First-principles data

Compound  Space group  System  Theory  Remark  Result
Lu2O2Cl5  Cmmm  on the lattice of U2O2Cl5  PBEsol  -  ⟨d_NN⟩ 2.404 angstrom; average of the 2 shortest interatomic distances from the Lu site 2.086 angstrom
CsScH2P2O8  P21/c  +1.5% uniaxial strain along [100]  PBEsol  doubtful  m_e* 8.62 mₑ
Zn₃Ga₃Si₂TaO₁₄  P321  -  r2SCAN  -  ΔE_f -2.29 eV per atom
intermetallic AuAg₂  Immm  -  r2SCAN  -  atomic volume 17.4 A^3/atom
Ga₄CdSb₄Se  Cm  -  PBEsol  doubtful: it relaxed to a cell whose proportions differ from the given one's by over 8%  ΔE_f -0.20 eV per atom
molybdenum arsenide MoAs  Cmcm  -  AM05  doubtful: it includes the strain energy of another functional's geometry  ΔE_f -0.14 eV per atom
C₃₂H₃₄N₂O₂S₂  P1̄  at p = 4.5 GPa  PBEsol+D3(BJ)  -  calculated direct gap E_g,dir 0.920 eV
ordered K₀.₆Na₀.₄Br  I4/mmm  -  PBEsol  -  ΔE_f -1.75 eV per atom